DFT results

We ran Stillinger-Weber (force field) on HgZnS2 (space group R3m) (remark: without LO-TO splitting) and found that its highest phonon wavenumber at q = 0 (without LO–TO splitting) is 450 cm-1.